{"formula": "α-quartz SiO2(0001) surface with a coverage of 9.7 F per nm²", "case": "etch step (*O)SiF3 + F(g) → *O• + SiF4(g) (F• breaking the last Si-O back bond, from the Si side; once the site has reacted with 1 HF), cell area 1.44 nm²", "xc": "HSE06-D3(BJ)//r²SCAN+rVV10 with a CCSD(T) cluster correction", "remark": "this method missed its lab check on barriers; semilocal DFT tends to lower or remove radicals' barriers", "activation barrier (from the adsorbed state) [eV]": 0.72, "transition-state energy (relative to the separated reactants) [eV]": 0.76, "reverse barrier (from the adsorbed products) [eV]": 1.58, "overall barrier (largest rise from any state to a later one, desorption included) [eV]": 0.76}